DFT results

Formula & Case & Theory & Remark & Thermochemical threshold energy at 0 K [eV] \\
\hline
reaction Sb(SH)$_3$(g) + e⁻ → Sb(SH)$_2$⁺(g) + SH(g) + 2e⁻ & - & PBE0-D3(BJ)//ωB97X-D3(BJ) & not checked against measurements & 9.84 \\
gas-phase dissociative ionization e⁻ + TaCl4(OEt) → TaCl4 + OEt⁺ (rearranged) + 2 e⁻ & - & r²SCAN-D4//ωB97X-D3(BJ) & not checked against measurements & 10.47 \\
gas-phase dissociative ionization e⁻ + BMe(NH3) → B(NH3) + CH3⁺ + 2 e⁻ & - & r²SCAN-D4//ωB97X-D3(BJ) & not checked against measurements & 13.63 \\
the gas-phase dissociative ionization e⁻ + BMe2(OiPr) → BMe(OiPr) + CH3⁺ + 2 e⁻ & - & ωB97M-V//ωB97X-D3(BJ) & not checked against measurements & 14.16 \\
process HN$_3$(g) + e⁻ → N$_2$H(g) + N⁺(g) + 2e⁻ & parent molecule: hydrazoic acid & PBE0-D3(BJ)//ωB97X-D3(BJ) & - & 19.27 \\
gas-phase ion-pair formation e⁻ + SnH(vinyl) → SnH⁺ + C2H3⁻ + e⁻ & - & B2GP-PLYP-D3(BJ)//ωB97X-D3(BJ) & not checked against measurements & 9.43 \\
the gas-phase dissociative ionization e⁻ + n-C3F7I → C2F5 + CF2I⁺ + 2 e⁻ & parent molecule: heptafluoro-1-iodopropane & ωB97M-V//ωB97X-D3(BJ) & - & 11.76 \\
gas-phase dissociative ionization e⁻ + Si(O)MeF → SiMeF + O⁺ + 2 e⁻ & - & ωB97M-V//ωB97X-D3(BJ) & not checked against measurements & 19.91 \\